Computed values

Calculations on CaNdAlO4 (Cmmm) with r²SCAN (remark: 4f moments left out) yield a net magnetic moment μ of 0.00 Bohr magnetons per atom.
With r²SCAN, we obtain for a hydrogen interstitial (H_i) in Ti3MgN4 (Pm-3m) a H binding energy (one added atom) of -1.80 eV, a volume occupied by a single inserted H atom of 4.2 Å³ and a change in total cell magnetisation on addition of one hydrogen atom of 0.00 μB.
Calculations on CaSr3Ba2Si2O10 (Pmc21) with HSE06 yield an average volume per atom of 14.6 Å3/atom.
Calculations on a (1 1 1)-oriented GaNdCl4 surface (I41/amd) with r2SCAN+rVV10 yield a surface energy σ of 0.24 J/m².
Calculations on NiTa (P4/nmm) with r²SCAN yield a ΔEf of -0.24 eV atom⁻¹.
Calculations on Mo2MgCaO8 (C2/m) with HSE06 yield a computed smallest direct gap of 5.90 eV, a ρ_calc of 3.56 g cm⁻³ and an energy relative to competing phases of 16 meV/atom.
Calculations on Rb3KTe2O6 (P-3) with r2SCAN+rVV10 yield an average volume per atom of 21.2 Å3/atom.
Calculations on the (001) surface of VMo7Ge4Si12 (P4/mmm) with r²SCAN yield a surface energy σ of 1.36 J/m².